DFT results

r2SCAN+rVV10 predicts that CdHgGeTe4 (C2) (remark: doubtful: it includes the strain energy of another functional's geometry) has a mixing energy relative to Hg2GeTe4 and Cd2GeTe4 in the I-42m structure of 1.208 meV/atom.